Simulation summary

Calculations on a (0001)-oriented surface of 1T-HfTe2 with r2SCAN+rVV10 yield an E_surf of 0.17 J m-2.